Simulation summary

1. Ti9In3O2 (P-3m1), Zr substituting for Ti (13-fold site), 1 in 18: vdW-DF-C09 density of electronic states g(E) within roughly 0.4 eV on either side of the Fermi level 1.016 states/eV per atom
2. Fr2BeSe2 (Ibam, No. 72), substitutional Al impurity at the Be site, sublattice concentration 1/6: r2SCAN substitution energy 0.98 eV
3. Zr2AuGe2 (P4/mbm, No. 127): r2SCAN+SOC density of electronic states g(E) within roughly 0.4 eV on either side of the Fermi level 0.392 states/eV per atom
4. Ba2Fe3CuGa10 (Cm): r2SCAN (remark: doubtful: it includes the strain energy of another functional's geometry) mixing energy relative to BaFe2Ga5 and BaCu2Ga5 in the Immm structure -5.015 meV/atom
5. PbSnS2 (C2/m, No. 12), neutral S monovacancy (site 3 of 4), 48-atom supercell, elemental reference states: PBEsol E_f 2.03 eV
6. Sc5Pd4Au (P4/mmm, No. 123), (101) slab, film thickness 12.8 Å: vdW-DF2 calculated bandgap 0.00 eV
7. MgNi2Si2 (I4/mmm, No. 139), (100) slab, film thickness 11.4 Å: HSE12s (remark: doubtful: it includes the strain energy of another functional's geometry) surface formation energy 1.35 J m⁻²
8. CaMnOS (Cmc2_1, No. 36), (100) slab, film thickness 9.4 Å: HSE06 (remark: not the ground state) surface formation energy 0.85 J m⁻²
9. PdPt2NiGe2 (P3m1): PBEsol C33 181.9 GPa, C44 63.23 GPa, polycrystalline Poisson's ratio ν (Hill average) 0.362, polycrystalline longitudinal elastic wave velocity v_l 4.306 km s⁻¹, polycrystalline transverse sound velocity 2.004 km s⁻¹, Θ_D (elastic) 274.1 K
10. Y2Ir4Ge3Si (P-4m2), neutral Ir vacancy (site 1 of 3), 30-atom cell: PBEsol density of electronic states g(E) within roughly 0.4 eV on either side of the Fermi level 0.507 states/eV per atom
11. NaCuBrI (P3m1), (11-20) surface, 10.8 Å film: PBEsol surface formation energy 0.11 J m⁻²
12. Ta4WMn5 (P4/mmm, No. 123), (101) slab, film thickness 11.8 Å: r2SCAN density of electronic states g(E) within roughly 0.2 eV on either side of the Fermi level 0.562 states/eV per atom
13. V2Mo3Cr4 (P-3m1, No. 164), (10-10) slab, film thickness 14.5 Å: r2SCAN WF 4.06 eV
14. Ca2CdSb2 (Pnma, No. 62), (110) slab, film thickness 7.7 Å: HSE03 (remark: doubtful: it includes the strain energy of another functional's geometry) surface formation energy 0.77 J m⁻²
15. InAl2As3 (Pmn2_1, No. 31): HSE06 calculated direct band gap 1.638 eV
16. HfV2MoO6 (R3, No. 146), substitutional Ti impurity at the vanadium site (site 1 of 2), sublattice concentration 1/8: vdW-DF-C09 (remark: doubtful) calculated largest gap near E_F 0.263 eV, calculated occupied-unoccupied gap 0.000 eV